Computed values

BaBiAsO6 (P312) by HSE (remark: doubtful) -> hole mass (harmonic mean over directions) 3.321 m_e
trigonal Ca2PbS3 (P-3m1, trigonal) by GGA-PBEsol -> hole mass (harmonic mean over directions) 0.380 m_e, shear modulus (Hill average) 37.16 GPa, Young's modulus (Hill average) 92.63 GPa, elastic constant C11 104.6 GPa, elastic constant C12 31.59 GPa